NaAsTe2 (space group R-3m, No. 166) by PBEsol (remark: doubtful) -> mean electronic dielectric constant ε∞ 19.84, Tr(κL)/3 at 300 K 1.691 W/m·K, κL (⊥ c, 300 K) 2.025 W/m·K, lattice thermal conductivity in the c direction at 300 K 1.025 W/m·K, average lattice thermal conductivity of the isotopically pure crystal at 300 K 1.704 W/m·K, static refractive index n(0) averaged over directions 4.454
Cd4Se3O (space group P-43m, No. 215) by AK13 (remark: doubtful) -> mean electronic dielectric constant ε∞ 5.511, static refractive index n(0) averaged over directions 2.348
AgVF6 (space group C2/m, No. 12), uniaxial strain ε = +2% along [010] by PBEsol (remark: doubtful) -> mean electronic dielectric constant ε∞ 4.478, static refractive index n(0) averaged over directions 2.116
Zn2PN3 (space group Cmc2_1, No. 36) by r²SCAN+D4 -> mean electronic dielectric constant ε∞ 5.020, static refractive index n(0) averaged over directions 2.240
ordered Cd0.25Hg0.75F2 (space group Pm, No. 6) by r2SCAN -> mean electronic dielectric constant ε∞ 3.520, static refractive index n(0) averaged over directions 1.876
SrMgTi2N4 (space group P4mm, No. 99) by PBEsol (remark: doubtful) -> mean electronic dielectric constant ε∞ 9.650, static refractive index n(0) averaged over directions 3.106
YAl3N4 (space group I-42m, No. 121), keeping the YGa3N4 lattice by EV93 -> mean electronic dielectric constant ε∞ 5.468, static refractive index n(0) averaged over directions 2.338, signed birefringence (nε − nω) 0.009
AlPTeSe3 (space group P1, No. 1) by PBEsol (remark: doubtful) -> mean electronic dielectric constant ε∞ 8.797, static refractive index n(0) averaged over directions 2.966
CaMgZnWO6 (space group R3, No. 146) by r2SCAN -> mean electronic dielectric constant ε∞ 4.278, static refractive index n(0) averaged over directions 2.068, signed birefringence (nε − nω) 0.040
CaSn2Se3 (space group Immm, No. 71) by PBEsol (remark: doubtful) -> mean electronic dielectric constant ε∞ 19.60, static refractive index n(0) averaged over directions 4.427
MgV2S6 (space group C2/m), +3% biaxial strain in the (001) plane by PBEsol (remark: doubtful) -> mean electronic dielectric constant ε∞ 10.86, static refractive index n(0) averaged over directions 3.295
Cs4KCuO2Te (space group P4/mmm) by r²SCAN+D4 (remark: doubtful) -> mean electronic dielectric constant ε∞ 3.445, static refractive index n(0) averaged over directions 1.856
Li2AgPSeS3 (space group Cm, No. 8) by PBEsol -> mean electronic dielectric constant ε∞ 6.019, static refractive index n(0) averaged over directions 2.453
KRbSnCl6 (space group P3m1, No. 156) by PBEsol -> mean electronic dielectric constant ε∞ 2.912, static refractive index n(0) averaged over directions 1.706
Li3BrICl (space group Cc, No. 9) by PBEsol -> mean electronic dielectric constant ε∞ 2.967, static refractive index n(0) averaged over directions 1.723
ordered Cs1.5Rb0.5AuP (space group Pm, No. 6), +1.5% (001) biaxial strain by PBEsol (remark: doubtful) -> mean electronic dielectric constant ε∞ 7.305, static refractive index n(0) averaged over directions 2.703
CsBiS2 (space group R3m, No. 160) by HLE16 -> mean electronic dielectric constant ε∞ 5.953, static refractive index n(0) averaged over directions 2.440
CaPb2SnTe4 (space group P4/mmm, No. 123), -2.4% (001) biaxial strain by PBEsol (remark: doubtful) -> mean electronic dielectric constant ε∞ 28.95, static refractive index n(0) averaged over directions 5.380
Sr2Ag2MgO2Se2 (space group I4/mmm, No. 139) by PBEsol (remark: doubtful) -> mean electronic dielectric constant ε∞ 6.965, static refractive index n(0) averaged over directions 2.639
YIn2AlN4 (space group Pmm2, No. 25) by PBEsol (remark: doubtful) -> mean electronic dielectric constant ε∞ 7.003, static refractive index n(0) averaged over directions 2.646
Li2CaMgBr4Cl2 (space group P1, No. 1) by PBEsol -> mean electronic dielectric constant ε∞ 3.337, static refractive index n(0) averaged over directions 1.827
ordered CaAl0.5Ga1.5Te4 (space group Pm, No. 6) by r2SCAN (remark: doubtful) -> mean electronic dielectric constant ε∞ 8.189, static refractive index n(0) averaged over directions 2.862
Li2PbGeS3Se (space group Cm, No. 8) by LDA -> mean electronic dielectric constant ε∞ 8.073, static refractive index n(0) averaged over directions 2.841
ordered Mg2Si0.5Ge0.5O4 (space group F-43m, No. 216) by PBEsol -> mean electronic dielectric constant ε∞ 3.270, static refractive index n(0) averaged over directions 1.808, signed birefringence (nε − nω) 0.000
LaZrNO2 (space group I2_12_12_1, No. 24) by r2SCAN -> mean electronic dielectric constant ε∞ 6.005, static refractive index n(0) averaged over directions 2.450
Rb2HgZnF6 (space group Fm-3m) by PBEsol -> mean electronic dielectric constant ε∞ 2.814, static refractive index n(0) averaged over directions 1.678, signed birefringence (nε − nω) 0.000
ordered K0.5Na0.5MgAs (space group P4mm, No. 99) by PBEsol (remark: doubtful) -> mean electronic dielectric constant ε∞ 7.671, static refractive index n(0) averaged over directions 2.770
CsAuZnSe2 (space group Cmme), +2.25% shear strain between [001] and [100] by r²SCAN+D4 -> mean electronic dielectric constant ε∞ 5.323, static refractive index n(0) averaged over directions 2.307
Zn3Al2Se6 (space group R3, No. 146) by r²SCAN+D4 -> mean electronic dielectric constant ε∞ 5.790, static refractive index n(0) averaged over directions 2.406, signed birefringence (nε − nω) 0.029
KLi2Sb (space group Amm2, No. 38) by PBEsol (remark: doubtful) -> mean electronic dielectric constant ε∞ 6.638, static refractive index n(0) averaged over directions 2.576
Mg4TaNbN6 (space group C2) by r²SCAN+D3(BJ)-ATM -> mean electronic dielectric constant ε∞ 7.827, static refractive index n(0) averaged over directions 2.798
Fr3ScF6 (space group I4/m, No. 87), keeping the Fr3LuF6 lattice by PBEsol -> mean electronic dielectric constant ε∞ 2.443, static refractive index n(0) averaged over directions 1.563, signed birefringence (nε − nω) 0.011